r²SCAN run on FePS [P2_1/c], absolute temperature 300 K finished: phonon thermal conductivity (κ_ph) = 64 W/(m·K), κ_L (isotopically pure) = 68 W/(m·K), polycrystalline lattice thermal conductivity (100 nm grain size) = 34 W/(m·K), thermal diffusivity α (lattice only) = 25 mm²/s, heat capacity at constant volume (C_v) = 2.56 MJ/(m³ K), anharmonic phonon linewidth as a percentage of phonon frequency (weighted by heat capacity) = 0.13
r²SCAN run on Ga2MgN4Si [I-42m], absolute temperature 300 K finished: phonon thermal conductivity (κ_ph) = 86 W/(m·K), κ_L (isotopically pure) = 92 W/(m·K), polycrystalline lattice thermal conductivity (100 nm grain size) = 27 W/(m·K), thermal diffusivity α (lattice only) = 35 mm²/s, heat capacity at constant volume (C_v) = 2.47 MJ/(m³ K), anharmonic phonon linewidth as a percentage of phonon frequency (weighted by heat capacity) = 0.37
r²SCAN run on β-B2O3 [Cmc2_1], absolute temperature 300 K finished: lattice thermal conductivity κ_L in the a direction = 120 W/(m·K), lattice thermal conductivity along [010] = 100 W/(m·K), c-axis lattice thermal conductivity = 120 W/(m·K) [measured: B2O3 (amorphous): thermal conductivity = 0.58 W/(m K) (300 K)]
r²SCAN+rVV10 run on BrCsI2 [Pnma], absolute temperature 300 K finished: lattice thermal conductivity κ_L in the a direction = 0.35 W/(m·K), lattice thermal conductivity along [010] = 0.32 W/(m·K), c-axis lattice thermal conductivity = 0.33 W/(m·K)
r²SCAN run on BaSrF4 [P4/mmm], at 300 K finished: lattice thermal conductivity κ_L in the a direction = 6.0 W/(m·K), lattice thermal conductivity along [010] = 6.0 W/(m·K), c-axis lattice thermal conductivity = 5.2 W/(m·K)
r²SCAN+U run on MgNiO2 [P4/mmm], absolute temperature 600 K finished: lattice thermal conductivity κ_L in the a direction = 20 W/(m·K), lattice thermal conductivity along [010] = 20 W/(m·K), c-axis lattice thermal conductivity = 18 W/(m·K)
r²SCAN run on CdSiN2 [I-42d], at 600 K finished: phonon thermal conductivity (κ_ph) = 11 W/(m·K), κ_L (isotopically pure) = 11 W/(m·K), polycrystalline lattice thermal conductivity (100 nm grain size) = 5.5 W/(m·K), thermal diffusivity α (lattice only) = 3.5 mm²/s, heat capacity at constant volume (C_v) = 3.09 MJ/(m³ K), anharmonic phonon linewidth as a percentage of phonon frequency (weighted by heat capacity) = 1.8
r²SCAN+U+rVV10 run on Br6CoZr [C2/c], absolute temperature 300 K finished: phonon thermal conductivity (κ_ph) = 1.1 W/(m·K), κ_L (isotopically pure) = 1.1 W/(m·K), polycrystalline lattice thermal conductivity (100 nm grain size) = 0.91 W/(m·K), thermal diffusivity α (lattice only) = 0.80 mm²/s, heat capacity at constant volume (C_v) = 1.38 MJ/(m³ K), anharmonic phonon linewidth as a percentage of phonon frequency (weighted by heat capacity) = 4.1